Computed values

With WC, we obtain for the point defect Sb_Bi (q = 0) in Bi2Ca4Sb (space group I-42d) (28-atom supercell, referenced to the pure elements) (remark: doubtful: it includes the strain energy of another functional's geometry) a formation energy of -0.28 eV.
Calculations on the (110) surface plane of BaCd (space group Pm-3m) (thickness t = 11.7 Å) with DFT (PBEsol) yield a density of states within about 0.2 eV of the Fermi level of 0.880 states/eV per atom.
With r²SCAN+rVV10, we obtain for the point defect Ge_i (q = 0) in Ba2GeO2Te2 (space group P2_1/m) (supercell size: 28 atoms) a calculated widest gap near the Fermi level of 0.436 eV and a calculated gap between filled and empty levels of 0.104 eV.
Calculations on the point defect V_Bi (q = 0) in BiMgPt6 (space group P4/mmm) (32-atom supercell, referenced to the pure elements) with DFT (PBEsol) yield a formation energy of 1.73 eV.